Simulation summary

According to LDA, Ni2AgZn [P4/mmm] has a lowest optical phonon at the zone centre (negative if imaginary) of 152.4 cm⁻¹.
At the r²SCAN+D3(BJ) level, 4H-GaSe (+2% [1-100] uniaxial strain) shows a lowest optical phonon at the zone centre (negative if imaginary) of 12.02 cm⁻¹.
At the PBEsol level, K2YO6I [Fm-3m] (under biaxial strain of +3% in the (001) plane) shows a lowest optical phonon at the zone centre (negative if imaginary) of 98.96 cm⁻¹.
According to PET-MAD-S 1.6+D3(BJ) (machine-learned potential), MgZnSi2Sb3P [P1] has a lowest optical phonon at the zone centre (negative if imaginary) of 59.73 cm⁻¹.